Simulation summary

r2SCAN+rVV10 run on a-SiO2 slab with 4.1 surface OH per nm², reaction O-[C3H9Si]* + AlH3(NMe3) → O-AlH2(NMe3)* + [C3H9Si]H (AlH3(NMe3) = trihydrido(trimethylamine)aluminium) at a full inhibitor layer of (dimethylamino)trimethylsilane (bound by SiMe3(NMe2) + H* → SiC3H9* + C2H7N; 2.8 per nm²), 1.45 nm² surface unit cell (remark: one patch of a glass that a learned potential made; the slab has a lower form) finished: net Bader charge of the reacting O atom at the TS = -1.70 e, net Bader charge of the reacting Si atom at the TS = 2.96 e, net Bader charge of the reacting Al atom at the TS = 2.39 e, net Bader charge of the reacting H atom at the TS = -0.77 e